Computed values

[optPBE-vdW] orthorhombic Ag1 In1 S2 [Amm2] (remark: doubtful: it includes the strain energy of another functional's geometry): heat of formation = -0.43 eV per atom
[MS-PBEl] tetragonal Ca1 Co1 Sn1 [P4/nmm] (remark: doubtful: it includes the strain energy of another functional's geometry): heat of formation = -0.31 eV per atom
[r2SCAN+rVV10+SOC] ZrTeFI [R3m]: heat of formation = -1.97 eV per atom
[MACE-MPA-0+D3(BJ) (machine-learned potential)] monoclinic Ge1 Mg2 O4 [C2/m]: heat of formation = -2.44 eV per atom